Simulation summary

Compound; System; Method; Remark; Result
amorphous SiO2 with 4.1 OH groups per square nanometer; "reaction O-H* + O-HfI3* → (O)2HfI2* + HI (later ligand exchange; following O-H* + HfI4 → O-HfI3* + HI; the grafted Hf is bonded to one O and one OH of the surface), 1.45 nm² cell"; r2SCAN+rVV10; one patch of a glass that a learned potential made; "zero-point vibrational energy correction to the barrier height -0.19 eV; ΔE_ZPE of the reaction, with the products at infinite separation -0.18 eV"
otherwise adsorbate-free Si(001)-(2×1); "reaction SiHCl* → SiCl* + H* (decomposition of an adsorbed fragment; the group's H moves to a surface Si atom that is two bonds from its site) bridging the two atoms of one dimer (Si and Si), 2.36 nm² cell"; r2SCAN+rVV10; -; zero-point vibrational energy correction to the barrier height -0.09 eV
AlN(10-10) with NH2 and H coadsorbed on all surface Al and N sites, respectively (one per site); "reaction N-AlMe(OiPr)* + NH2 → N-Al(OiPr)(CH2)* + NH3 (hydrogen abstraction by a radical; following N-H* + AlMe2(OiPr) → N-AlMe(OiPr)* + CH4; the grafted Al is bonded to one N and one NH2 of the surface), 0.93 nm² cell"; r2SCAN+rVV10; -; "ZPE correction to the activation energy relative to the adsorbed state -0.06 eV; zero-point energy of the transition state relative to that of the isolated reactants -0.02 eV; ZPE correction to the reaction energy from separated reactants to separated products 0.06 eV"
adsorbate-free Si(001)-(2×1) strained biaxially by −3.0% in the surface plane; reaction Sn (adatom) + Si (top layer) → Sn (top layer) + Si (adatom) (an adatom's exchange into the top layer), 2.22 nm² cell; r2SCAN+rVV10; -; "zero-point vibrational energy correction to the barrier height -0.03 eV; zero-point energy correction to the reaction energy 0.00 eV"
otherwise H-covered Ge(110); reaction SiCl4(g) → SiCl3* + Cl* (dissociative adsorption) at two bonded surface atoms (bare Ge and bare Ge), 1.36 nm² cell; r2SCAN+rVV10; -; "ZPE correction to the activation barrier, relative to the adsorbed state 0.00 eV; ΔZPE of the transition state relative to the separated reactants 0.01 eV; zero-point vibrational energy (ZPVE) correction to the adsorption energy of the reactant before it reacts 0.01 eV; ZPE correction to the reaction energy, separated reactants → product 0.03 eV"
surface-chlorinated monoclinic HfO2(-111) (Cl coverage: 9.2 atoms/nm²); ligand transfer Cl* + Al(CH3)3 → CH3* + AlCl(CH3)2, which hands CH3 to a top Hf atom (originally bonded to 4 O and 3 Cl), 1.31 nm² cell; r2SCAN+rVV10; includes the strain of a crowded layer; "ZPE correction to the activation energy from the adsorbed state 0.07 eV; zero-point correction to the apparent activation barrier, measured from the separated reactants 0.11 eV; ΔZPE_ads (before reaction) 0.04 eV"
Si(001)-(2×1):H surface, apart from the reacting sites; "reaction SnH4(g) → SnH3* + H* (dissociative adsorption; SnH3 goes to the Ge atom and H to the Si atom) at the two atoms of one dimer (bare Si and bare Ge), 2.36 nm² cell"; r2SCAN+rVV10; -; "ZPE correction to the activation barrier, relative to the adsorbed state -0.01 eV; ΔZPE of the transition state relative to the separated reactants 0.04 eV; zero-point vibrational energy (ZPVE) correction to the adsorption energy of the reactant before it reacts 0.05 eV; ZPE correction to the reaction energy, separated reactants → product 0.07 eV"
Ru(0001) with 6.0 Cl per nm² on its terrace; etch step *RuCl2 + *Cl → RuCl3(g) (the Ru is an adatom, and takes Cl from the terrace), 1.01 nm² cell; r2SCAN+rVV10; -; ΔE_ZPE for the activation barrier -0.01 eV
otherwise H-covered (000-1) surface of 4H-SiC; reaction SiH3CH3(g) → SiH2CH3* + H* (dissociative adsorption) at two neighbouring top atoms (bare C and bare C), 0.98 nm² cell; r2SCAN+rVV10; its electronic state is in doubt; "ZPE correction to the activation barrier, relative to the adsorbed state -0.06 eV; ΔZPE of the transition state relative to the separated reactants -0.04 eV"
otherwise H-covered GaN(0001); "reaction In(CH3)3(g) + NH2* → NH(In(CH3)2)* + CH4(g) (exchange with a surface group; the two bonds swap partners) at a surface Ga atom, H on three top atoms in four, a neighbouring Ga bears H, 1.05 nm² cell"; r2SCAN+rVV10; "the saddle covers only a later part of the step; the surface rearranged as it relaxed"; "zero-point correction to the activation barrier (from an intermediate) -0.18 eV; ΔZPE of the transition state relative to the separated reactants -0.09 eV"
five-coordinate site of α-AlF3(01-12); ligand transfer F* + Si(CH3)4 → CH3* + SiF(CH3)3, which hands CH3 to a top Al atom (originally bonded to 5 F), 1.92 nm² cell; r2SCAN+rVV10; -; "ZPE correction to the activation energy from the adsorbed state -0.04 eV; zero-point correction to the apparent activation barrier, measured from the separated reactants 0.00 eV; ΔZPE_ads (before reaction) 0.03 eV; ZPE correction to the reaction energy (separated reactants → separated products) -0.02 eV"
otherwise H-passivated Ge(110) surface; reaction Br* + H* → HBr(g) (recombinative desorption) at two bonded surface atoms (Ge-Br and Sn-H), 1.36 nm² cell; r2SCAN+rVV10; -; "zero-point vibrational energy correction to the barrier height -0.08 eV; ΔE_ZPE of the reaction, with the products at infinite separation -0.05 eV"
amorphous Si2N2O with 1.7 NH2, 3.4 OH and 3.4 NH per nm²; etch step (*NH)2(*O)SiF + H2O(g) → (*NH)(*O)SiF(OH) + *NH2 (H2O breaking the Si-N back bond), at the Si that starts bonded to F at 1.59, O at 1.64, N at 1.69 and N at 1.71 Å, whose 1.71 Å bond breaks, 1.18 nm² cell; r2SCAN+rVV10; "one patch of a glass that a learned potential made; one site of one small amorphous model; the surface is metastable, as it has a lower form"; "zero-point energy correction to the barrier relative to the adsorbed reactant -0.09 eV; ZPE(TS) − ZPE(separated reactants) 0.02 eV; zero-point vibrational energy (ZPVE) correction to the pre-reaction adsorption energy 0.12 eV"
otherwise H-covered GaN(0001), with one Si atom in the nearest like top site that isn't bonded to the site; reaction CH3* + H* → CH4(g) (recombinative desorption) at two neighbouring top atoms (Ga-CH3 and Ga-H), H on three top atoms in four, 1.05 nm² cell; r2SCAN+rVV10; -; zero-point vibrational energy correction to the barrier height -0.09 eV
adsorbate-free Si(001)-(2×1) strained biaxially by −1.5% in the surface plane; "reaction Ga (second layer) + Si (top layer) → Ga (top layer) + Si (second layer) (direct exchange between the top two layers; the two bonded atoms swap places directly, with no adatom or vacancy to help), 2.29 nm² cell"; r2SCAN+rVV10; -; "zero-point correction to the activation barrier (from an intermediate) -0.04 eV; zero-point energy correction to the reaction energy 0.01 eV"
amorphous Si3N4 with 4.3 × 10¹⁴ F/cm² and 4.3 × 10¹⁴ NH/cm²; "etch step (*N)SiF3 + HF(g) + HF(g) → *NH + HF(g) + SiF4(g) (HF breaking the last Si-N back bond, with a second HF as the proton's relay; once the site has reacted with 2 HF), at the Si that starts bonded to F at 1.57, F at 1.57, F at 1.58 and N at 1.68 Å, whose 1.68 Å bond breaks, 1.16 nm² cell"; r2SCAN+rVV10; "a lower adsorbed state, with the proton already passed, may exist; one patch of a glass that a learned potential made; one site of one small amorphous model; the reference surface relaxed to a lower form; the surface is metastable, as it has a lower form"; "zero-point energy correction to the barrier relative to the adsorbed reactant -0.05 eV; ΔZPE for co-adsorption of both molecules prior to reaction 0.14 eV"
bare α-Al2O3(0001); etch step CCl4(g) → CCl3 (near the surface, with no covalent bond to it) + Cl (on 1 Al), where the CCl3 is held as a cation (CCl4 breaking its C-Cl bond), 1.37 nm² cell; r2SCAN+rVV10; -; "ZPE correction to the activation energy from the adsorbed state 0.00 eV; zero-point correction to the apparent activation barrier, measured from the separated reactants 0.02 eV; ΔZPE_ads (before reaction) 0.02 eV"
bare Cu(110); etch step NF3(g) → F (on 2 Cu) + NF2 (on 2 Cu) (NF3 breaking its N-F bond), 1.08 nm² cell; r2SCAN+rVV10; -; "ZPE correction to the activation energy from the adsorbed state -0.04 eV; zero-point correction to the apparent activation barrier, measured from the separated reactants -0.03 eV; ΔZPE_ads (before reaction) 0.01 eV; ZPE correction to the reaction energy (separated reactants → product) -0.05 eV"
F-terminated wurtzite ZnO(10-10) with 11.9 F/nm²; ligand transfer F* + SOCl2 → Cl* + SOFCl, which hands Cl to a top Zn atom (originally bonded to 4 F and 1 O), 1.34 nm² cell; r2SCAN+rVV10; the surface is metastable, as it has a lower form; "ZPE correction to the activation energy from the adsorbed state -0.02 eV; zero-point correction to the apparent activation barrier, measured from the separated reactants 0.01 eV; ΔZPE_ads (before reaction) 0.03 eV"
bare Ir(111) surface; reaction MoO2Cl2 → MoOCl2* + O* (dissociative adsorption), 1.02 nm² cell; r2SCAN+rVV10; -; "ZPE correction to the activation barrier, relative to the adsorbed state -0.01 eV; ΔZPE of the transition state relative to the separated reactants -0.02 eV; zero-point vibrational energy (ZPVE) correction to the adsorption energy of the reactant before it reacts 0.00 eV; ZPE correction to the reaction energy, separated reactants → product 0.00 eV"